First-principles data

Task: estimate the DFT-HSE06 result for CuInGa4Se8 in P-42m.
Answer: theoretical band gap 1.37 eV

Experimentally, unstrained Nb3Au (A15, Pm-3n) has a band gap of 0 eV (a metal, no gap).
Q: What does DFT-HSE06 give for Nb3Au in Pm-3n (+3% biaxial strain in the (111) plane)?
A: The theoretical band gap is 0.00 eV.

Task: estimate the TASK result for Al1 As1 P1 Tl1 in Pmm2.
Answer: theoretical band gap 0.83 eV

Task: estimate the DFT-r2SCAN result for S3 Se2 Te1 Zn6 in R3m (+1.5% shear strain between [0001] and [1-100]).
Answer: theoretical band gap 0.77 eV

Task: estimate the PBEsol+D3(BJ) result for Bi1 Ge1 Te3 in R-3 (on the lattice of SiBiTe3).
Answer: theoretical band gap 0.00 eV

Task: estimate the DFT-PBEsol result for Ag1 S2 Y1 in C2/m.
Answer: theoretical band gap 1.95 eV

Task: estimate the HSE06+D3(BJ) result for Sn2Ta2SSe7 in P3m1 (-1.6% biaxial strain in the (0001) plane).
Answer: theoretical band gap 0.00 eV

In the lab, unstrained YN (Fm-3m) shows a band gap of 1.5 eV.
Task: estimate the DSH result for rock-salt YN in Fm-3m (+1.12% shear strain between [001] and [110]).
Answer: theoretical band gap 1.16 eV